DFT results

Q: What does GGA-PBEsol give for the (010) face of ordered Mg0.4Zn0.6Te (space group R3m, #160) (4.4 Å thick layer)?
A: The theoretical smallest direct gap is 2.637 eV.

Q: What does SevenNet-l3i5 (machine-learned potential) give for ZrTiSi2 (space group Pmn21)?
A: The volume is 16.5 Å³/atom.

Q: What does r2SCAN meta-GGA give for the (010) face of ordered W0.75Mo0.25Si2 (space group Cmmm, #65) (3.9 Å thick layer)?
A: The surface energy is 2.56 J/m2.

Q: What does HSE06@PBE give for a 2D slab of 2H-SnS2 (number of layers: 3)?
A: The theoretical band gap is 2.25 eV.
In experiments on SnS2 (P-3m1), the band gap is 2.27 eV (monolayer).

Task: estimate the r2SCAN meta-GGA result for a neutral O vacancy (VO) (next to 2 Ga, 1 Mg and 1 Sc) in GaScMgO4 (space group Imma, #74) (28 atoms/cell).
Answer: mean outward shift of the defect site's first shell of neighbours -0.012 Å and largest shift of a host atom 0.691 Å

Q: What does GGA-PBE give for the (11-20) face of AlScO3 (space group R3c, #161) (10.1 Å thick layer)?
A: The ionization energy is 6.51 eV.

Q: What does DFT-LDA give for the (010) face of NiCoSi2 (space group Pmc21, #26) (5.8 Å thick layer) (remark: doubtful: it includes the strain energy of another functional's geometry)?
A: The surface energy is 3.68 J/m2.

Task: estimate the GGA-PBE result for L21 FeRu2Si.
Answer: density of states within about 0.2 eV of the Fermi level 0.638 states/eV per atom, mean Fermi velocity 3.369 10⁵ m/s, spin polarisation near the Fermi level 58.63 % and largest spin moment on one atom 2.996 μB
In experiments on FeRu2Si (Fm-3m), the ordered moment is 3.7 μB (Heusler, L21/B2, for Fe, 4.2 K).